MoB3 (space group R-3m, No. 166) was studied in GGA-PBEsol (remark: without LO-TO splitting), where its top optical phonon equals 971 cm-1.
Within PET-MAD-S 1.6 (machine-learned potential), BaPdZn2Ga (space group Imm2, No. 44) (P = 2 GPa) (remark: without LO-TO splitting) is found to have a top optical phonon of 203 cm-1.
GaAlSb2 (space group I-42d, No. 122) was studied in LDA (remark: without LO-TO splitting), where its top optical phonon equals 320 cm-1.
TiMnPt2 (space group I4/mmm, No. 139) was studied in GGA-PBEsol (remark: without LO-TO splitting), where its top optical phonon equals 257 cm-1.